A tellurium atom occupying an oxygen lattice site (Te$_{\mathrm{O}}$) in monoclinic hafnium oxide (P2$_1$/c) (charge -1, spin 1/2, on the O site with 3 Hf at a mean 2.08 Å, about C1 symmetry, nucleus: Hf with 7 O at 2.04 to 2.28 Å, 3.03 Å from the atom with the most spin) was studied in DD-PBE0 on HSE06 geometries (remark: hardly checked against measurements for such a metal; the orbital term is left out, and may be large; the isotropic part lacks core polarization), where its isotropic hyperfine coupling constant of ¹⁷⁷Hf equals -20.3 MHz and its dipolar ¹⁷⁷Hf hyperfine coupling constant T (A∥ = a$_{iso}$ + 2T) equals 6.10 MHz.